hexagonal Mo9Se11 (No. 176), dilute Mn dopant
functional: r2SCAN
remark: it replaces Mo
dissolution energy at saturation: 0.72 eV
solute relaxation volume: 1.0 Å³ per solute atom
impurity moment μ_imp: 3.3 Bohr magnetons

rocksalt tin telluride, dilute Co dopant
functional: r2SCAN+rVV10
remark: it replaces Sn
dissolution energy at saturation: 1.23 eV
solute relaxation volume: -18.8 Å³ per solute atom
impurity moment μ_imp: 2.2 Bohr magnetons